Simulation summary

crystal  system  functional  remark  quadrupole coupling C_Q of ⁶⁷Zn [MHz]  field-gradient asymmetry η
amorphous InGaZnO4 (cooled at 270 K/ps)  Zn atom (neighbours O at 1.89, 2.01, 2.01 and 2.14 Å; nearest metal Zn at 2.72 Å; 2.88 Å from the defect) at interstitial H (charge +1; as a hydroxyl; nearest metals In at 2.6 Å, In at 2.7 Å, In at 2.8 Å, Ga at 2.8 Å and Zn at 2.9 Å)  LAK on r2SCAN geometries  such values missed their lab check; a learned potential made the glass; includes a lasting rearrangement of the glass  -24.4  0.81